amorphous Si3N4 with 4.3 NH2 and 4.3 NH per nm², reaction [C2H3O2]* + Hf(NO3)4 → NO3* + [C2H3O2]Hf(NO3)3 at a full inhibitor layer of acetic acid (bound by AcOH + NH2* → C2H3O2* + NH3; 4.3 per nm²), less one molecule per cell,, 1.16 nm² cell by HSE06-D3(BJ)//r²SCAN+rVV10 (remark: not checked against measurements; its edge-sharing tetrahedra may be unusually reactive; one patch of a glass that a learned potential made; the slab has a lower form) → ΔE_rxn (separated reactants → adsorbed products) -0.63 eV, overall energy change of reaction from isolated reactants to isolated products 0.08 eV
a Si dangling bond (backed by two O and one Si) near the interface of SiO2 on Si(111), 1.4 Å into the amorphous SiO2 from interface 1, total charge 0, reaction: Si• + H2 → Si-H + H by DFT-r2SCAN (remark: one path at one site in one model; the released atom ends up bonded, not free; an end point may not be fully relaxed; more than one step, with one saddle converged; only H's modes are counted; the same calculation in HSE06 missed its lab check) → forward-barrier shift from zero-point motion with hydrogen -0.082 eV, ΔE_ZPE‡ (forward, D) -0.058 eV, ZPE correction to the reverse activation energy (H) -0.167 eV, zero-point correction to the reverse barrier with deuterium -0.118 eV, ZPE correction to ΔE_rxn with ordinary hydrogen (protium) 0.085 eV, zero-point vibrational energy (ZPVE) correction to the energy of reaction, deuterium case 0.060 eV
a-In-Zn-O (cation ratio In:Zn = 1:2), O atom (bonded to 3 In and 1 Zn; 2.84 Å from the defect) at an O vacancy holding one H (charge +1; as H on metal; the missing O was bonded to 3 In and 1 Zn; nearest metals Zn at 2.1 Å, In at 2.1 Å, In at 2.6 Å, In at 3.1 Å and In at 3.2 Å) by DFT-r2SCAN (remark: not checked against measurements; a learned potential made the glass; without the cell's charged background, about 0.2 eV higher per unit of positive charge; with the core hole its sign may differ) → O 1s binding energy shift in the initial-state approximation, relative to the O mean in the pristine film 0.22 eV, defect-induced initial-state shift in the O 1s binding energy of the same atom 0.05 eV
Sc + Tl system (two neutral atoms in free space), lowest electronic state identified by scalar-relativistic r²SCAN → energy of the second-lowest electron configuration found relative to the lowest at r = 1.2 Å 0.01 eV, energy of the second-lowest electron configuration found relative to the lowest at r = 1.3 Å 0.18 eV, energy of the second-lowest electron configuration found relative to the lowest at r = 1.4 Å 0.36 eV, energy of the second-lowest electron configuration found relative to the lowest at r = 1.5 Å 0.35 eV, energy of the second-lowest electron configuration found relative to the lowest at r = 1.6 Å 0.23 eV, energy of the second-lowest electron configuration found relative to the lowest at r = 1.8 Å 0.01 eV
solid Ga(C12H22N3)(Me)2 (C12H22N3 has SMILES CN(C)Cc1ccc(CNC(C)(C)C)[n-]1), molecular solid in P21/c, primitive cell of 4 formula units, assumed to pack like the corresponding aluminum compound by r²SCAN-D4//rev-vdW-DF2 (remark: the same calculation in rev-vdW-DF2 missed its lab check on differences between like compounds) → vibrationless sublimation energy Δ_subE at 0 K 120.8 kJ mol⁻¹, enthalpy of sublimation at 298 K, estimated as the static sublimation energy minus 2RT 115.9 kJ mol⁻¹, DFT-D4 dispersion term in the electronic sublimation energy 71.0 kJ mol⁻¹
near-interface H interstitial in the o-Hf0.5Zr0.5O2(100)/a-SiO2 stack, host a-SiO2, depth from interface 2: 2.7 Å, bonded neighbors: 1 O at q = +1, 1 Si and 1 Zr at q = -1 by TASK (remark: one site in one model; one charge is only metastable; its depth differs with its charge; the same calculation in HSE06 missed its lab check) → (+1/0) charge transition level above the VBM of orthorhombic Hf0.5Zr0.5O2 6.13 eV
a-InGaZnO4 (cooling rate 270 K/ps), Ga atom (bonded to 4 O; 2.58 Å from the defect) at interstitial H (charge +1; as a hydroxyl; nearest metals Ga at 2.4 Å, Zn at 2.6 Å, Ga at 2.6 Å, In at 2.7 Å and In at 2.7 Å) by LAK on r²SCAN geometries (remark: such values missed their lab check; a learned potential made the glass) → nuclear quadrupole coupling constant C_Q of ⁷¹Ga 19.4 MHz
a-In–Ga–Zn–O with cation ratio In:Ga:Zn = 3:2:1, Ga atom (bonded to 4 O; 2.60 Å from the defect) at an O vacancy (charge +2; the missing O was bonded to 2 In and 1 Ga; nearest metals In at 2.0 Å, In at 2.4 Å, Ga at 2.6 Å, Ga at 3.0 Å and Ga at 3.4 Å) by LAK on r²SCAN geometries (remark: such values missed their lab check; a learned potential made the glass) → nuclear quadrupole coupling constant C_Q of ⁷¹Ga 22.4 MHz
gaseous Zr(C5H5)(NMe2)2Cl, from the crystal with space group P21/c, 4 formula units per primitive cell, hypothetical packing copied from the Ti analogue by rev-vdW-DF2 → μ 3.29 D, Zr-Cl bond length (avg.) 2.432 Å, Zr-N bond length (avg.) 2.046 Å, Zr-C bond length (avg.) 2.538 Å
the reaction Ir(acac)2* → Ir(acac)* + acac* on Ir(211), acac: acetylacetonate by harmonic transition-state theory on r²SCAN+rVV10//rev-vdW-DF2 (remark: the same calculation in rev-vdW-DF2 missed its lab check on barriers; the saddle is mainly another motion than the bond's breaking) → 200 °C forward rate constant, log10(k/s⁻¹) 6.7, 300 °C forward rate constant, log10(k/s⁻¹) 7.8, 400 °C forward rate constant, log10(k/s⁻¹) 8.6, base-10 logarithm of the per-site reverse rate constant in s⁻¹ at 300 °C and unit coverages 3.7
gas-phase reaction InMe3 + H2O → InMe2(OH) + CH4 by ωB97M-V//PBE0-D3(BJ) (remark: not checked against measurements) → enthalpy change of the reaction at 298 K -68.8 kJ mol⁻¹, ΔGr at 298 K and 1 bar -66 kJ mol⁻¹, ΔGr at 500 K and 1 bar -65 kJ mol⁻¹, ΔGr at 700 K and 1 bar -64 kJ mol⁻¹
clean NiSi(010) (Pnma setting, b the shortest axis), surface Si atom (bonded to H, 4 Ni and Si; 0.2 Å above the adsorbate-free surface's top heavy atom) beside reacted PH3 (split into PH2 (on Si) and H (on Si)), surface coverage 0.89 nm⁻² by r²SCAN+rVV10 (remark: the thin slab distorts; the surface is metastable, as it has a lower form; other products may be lower) → r(Si-H) 1.50 Å, shortest Si–Ni bond length 2.27 Å, d_max(Si–Ni) 2.42 Å, Si–Si bond length 2.49 Å
isolated Ru adatom on strained Ti(0001) (in-plane εxx = εyy = −3%) by DFT-PBEsol (remark: the clean slab's structure differs between functionals) → nearest-neighbour distance to Ti at the preferred adsorption site 2.32 Å, vertical adatom height in the most favourable adsorption site, referenced to the clean surface's outermost atom 1.18 Å, Hirshfeld spin moment (absolute value) of the adsorbed atom at its global-minimum adsorption site 0.00 μ_B
gas-phase oxidative addition Mo(CH2CHCH2)Cp(CO) + SiH4 → MoH(CH2CHCH2)(SiH3)Cp(CO) by PW6B95-D3(BJ)//ωB97X-D3(BJ) (remark: the same calculation in ωB97M-V missed its lab check on transition metals' reaction enthalpies; the bond is only partly broken in the product) → ΔH of reaction at 298 K -123.0 kJ mol⁻¹
bare Ru(0001) slab, reaction RuO4 → RuO3* + O* at a full inhibitor layer of aniline (bound by aniline → C6H6N* + ½ H2; 1.9 per nm²), surface cell area 1.57 nm², p = 10 Pa by transition-state theory on r²SCAN+rVV10 (remark: not checked against measurements; an upper limit; with estimated vibrations) → log10 of the reactive uptake coefficient at 250 °C 0.0
reaction Al(CH3)I* → AlI* + CH3* on Al-terminated γ-TiAl(110) by harmonic transition-state theory on optB88-vdW//rev-vdW-DF2 (remark: the same calculation in rev-vdW-DF2 missed its lab check on barriers) → 200 °C forward rate constant, log10(k/s⁻¹) 8.1, 300 °C forward rate constant, log10(k/s⁻¹) 8.8, 400 °C forward rate constant, log10(k/s⁻¹) 9.3, base-10 logarithm of the per-site reverse rate constant in s⁻¹ at 300 °C and unit coverages 11.1
bixbyite In2O3, phosphorus dopant on an oxygen site, q = +5, P displaced from the lattice site on relaxation, similar to a vacancy–interstitial complex by HSE06 (partly with r²SCAN force constants) + T-matrix (remark: not checked against measurements; the defect's scattering is probably a little low; a weak resonance can come from the cell's size; rough, as an atom is too loosely held to be harmonic) → frequency of resonant phonon scattering 1.0 THz
gas-phase reaction H2 → 2 H by RPBE//PBE0-D3(BJ) (remark: not checked against measurements) → molar reaction enthalpy at 298 K 419.0 kJ mol⁻¹
(130)-oriented orthorhombic ZrSi2 surface (Cmcm), outer planes as cut: Si/Si/ZrSi/Si at depths of 0.0/1.5/1.7/2.7 Å, axes: 3.7 × 14.8 × 3.7 Å by rev-vdW-DF2 (remark: not checked against measurements; the surface reconstructs far from this termination) → surface energy (at mid-range chemical potentials) 1.8 J m⁻², surface energy (Si-poor limit) 1.8 J m⁻², surface energy (Si-rich limit) 1.7 J m⁻²
F-loss channel forming SnF2Br⁻ in DEA to gaseous SnF3Br by CCSD(T)//ωB97X-D3(BJ) (remark: not checked against measurements) → 0 K thermochemical limit for the reaction 0.55 eV
bare W(110), reaction Hf(NEtMe)4 → C12H31HfN4* + H* (by C-H scission; Hf(NEtMe)4 = tetrakis(ethylmethylamido)hafnium) at a full inhibitor layer of acetylacetone (enol) (bound by Hacac → C5H7O2* + ½ H2; 2.7 per nm²), 1.48 nm² cell, gas at 10 Pa by transition-state theory on rev-vdW-DF2//r²SCAN+rVV10 (remark: not checked against measurements; with estimated vibrations) → Arrhenius activation energy at 250 °C, relative to the adsorbed state 1.93 eV, log10 of the first-order rate constant for reaction of the adsorbed species, in s⁻¹, at 250 °C -9.2, log10 of the reactive uptake coefficient at 250 °C -23.6
(0001) surface of LaF3, reaction La* + DME(g) → La(DME)* (DME = 1,2-dimethoxyethane) at a top La atom (originally bonded to 9 F), A = 1.33 nm² per surface cell by HSE06-D3(BJ)//r²SCAN+rVV10 (remark: not checked against measurements) → reaction energy of ligand uptake -1.16 eV
otherwise uncovered (10-10) surface of GaN, reaction CH3* + H* → CH4(g) (recombinative desorption) at two top atoms that surface each other across a trough (Ga-CH3 and N-H), lateral cell area of 1.32 nm² by transition-state theory on r²SCAN+rVV10 (remark: this method missed its lab check on barriers) → log10(k/s⁻¹) at 700 °C 5.8, log10(k/s⁻¹) at 900 °C 7.1, log10(k/s⁻¹) at 1100 °C 8.0
La on Mo's site in a stack of amorphous Al2O3 between Mo(110) electrodes, mixed Al/Mo site (3 Al, 10 Mo), 0.8 Å from the electrode's outermost plane at interface 1, 8.9×10¹³ cm⁻² by DFT-HSE06 (remark: one site in one model; includes a wider rearrangement of the stack; only its sign was checked against measurements) → ΔΦB,n (> 0 when the effective work function increases) -0.45 eV